First-principles data

an individual Co adatom on Cu(111) at +3% (tensile) in-plane biaxial strain was studied in PBEsol (remark: not checked against measurements), where its hopping diffusion barrier in the easiest direction equals 0.051 eV.
a single Co adatom on a single pseudomorphic layer of Pt on Ru(0001) was studied in PBEsol (remark: not checked against measurements; the added element's arrangement is assumed), where its hopping diffusion barrier in the easiest direction equals 0.106 eV.
Within RPBE, a single Mo adatom on Co(0001) with Pt in a quarter of its top layer (remark: not checked against measurements; functionals disagree on its spin; the added element's arrangement is assumed) is found to have a hopping diffusion barrier in the easiest direction of 0.678 eV and a barrier for exchange with a surface atom of 1.232 eV.
a Cu adatom on W(100) was studied in PBEsol (remark: the same calculation in r2SCAN+rVV10 missed its lab check on barriers), where its hopping diffusion barrier in the easiest direction equals 0.825 eV and its hopping diffusion barrier in the second easiest direction equals 0.858 eV.
Within RPBE, an isolated Ru adatom on the single-layer Mo0.75Ru0.25/Mo(110) surface alloy (remark: not checked against measurements; the added element's arrangement is assumed) is found to have a hopping diffusion barrier in the easiest direction of 0.815 eV.
a single Cu adatom on a single pseudomorphic layer of Nb on Ta(110) was studied in r²SCAN+rVV10 (remark: not checked against measurements; the added element's arrangement is assumed), where its hopping diffusion barrier in the easiest direction equals 0.269 eV.